DFT-r2SCAN predicts that φ-AgIn2 [I4/mcm] (-1% biaxial strain in the (001) plane) has a lowest zone-centre optic mode frequency (negative when imaginary) of 46.73 cm-1.
PET-OMat-S (machine-learned potential) gives Ga6AlSb7 [#119] a lowest zone-centre optic mode frequency (negative when imaginary) of 36.06 cm-1, a lattice thermal conductivity at 300 K, averaged over x, y and z of 19.92 W/m-K, a κ_L (⊥ c, 300 K) of 22.40 W/m-K and an isotropic average of the lattice thermal conductivity tensor at 300 K in the absence of isotopic disorder of 20.24 W/m-K.
DFT-r2SCAN gives LiSr2AgO4 [#123] (+3% uniaxial strain along [001], other dimensions held) a lowest zone-centre optic mode frequency (negative when imaginary) of 87.37 cm-1.
PET-OMat-S (machine-learned potential) predicts that In3BSbAs3 [#160] has a lowest zone-centre optic mode frequency (negative when imaginary) of 35.59 cm-1.
DFT-PBEsol predicts that LiTlS [P3m1] has a lowest zone-centre optic mode frequency (negative when imaginary) of 109.4 cm-1, a relative permittivity ε_r (electronic contribution, averaged over directions) of 7.568 and a n_∞ (orientational average) of 2.751.
DFT (LDA) gives TiNH [F-43m] (+1.5% shear strain between [001] and [110]) a lowest zone-centre optic mode frequency (negative when imaginary) of 148.7 cm-1.
DFT-PBEsol gives Fr2CaTe2 [#72] a lowest zone-centre optic mode frequency (negative when imaginary) of 26.26 cm-1, a relative permittivity ε_r (electronic contribution, averaged over directions) of 4.291 and a n_∞ (orientational average) of 2.071.
MACE-MPA-0 (machine-learned potential) gives MgCdZnO3 [#156] a lowest zone-centre optic mode frequency (negative when imaginary) of 53.57 cm-1.
DFT-PBEsol predicts that Mo2Nb2CN3 [#25] has a lowest zone-centre optic mode frequency (negative when imaginary) of 151.1 cm-1, an electron-phonon coupling constant λ of 0.212 and an electron mean free path at 300 K of 12.66 nm.
DFT-PBEsol predicts that SrPtAl2 [R-3m] has a lowest zone-centre optic mode frequency (negative when imaginary) of 72.77 cm-1.
DFT-HSE06 gives open-framework Si (Si24) (+2.25% shear strain between [010] and [001]) a lowest zone-centre optic mode frequency (negative when imaginary) of 61.20 cm-1.
MACE-MPA-0+D3(BJ) (machine-learned potential) gives ZnSeF [#5] (+2.4% biaxial strain in the (001) plane) a lowest zone-centre optic mode frequency (negative when imaginary) of 75.08 cm-1.
r2SCAN+D3(BJ) predicts that NbTe2Br2 [P-1] (+1.5% biaxial strain in the (001) plane) has a lowest zone-centre optic mode frequency (negative when imaginary) of 53.59 cm-1.
DFT-r2SCAN predicts that RbGeP [R3m] has a lowest zone-centre optic mode frequency (negative when imaginary) of 72.98 cm-1, a lattice thermal conductivity at 300 K, averaged over x, y and z of 4.211 W/m-K, a κ_L (⊥ c, 300 K) of 5.082 W/m-K, a κ_ph ∥ c at 300 K of 2.469 W/m-K and an isotropic average of the lattice thermal conductivity tensor at 300 K in the absence of isotopic disorder of 4.375 W/m-K.
DFT-HSE06 gives La3Te2S [#164] a lowest zone-centre optic mode frequency (negative when imaginary) of 76.21 cm-1.
HSEsol predicts that ZrPtPdZn [#44] has a lowest zone-centre optic mode frequency (negative when imaginary) of 86.47 cm-1.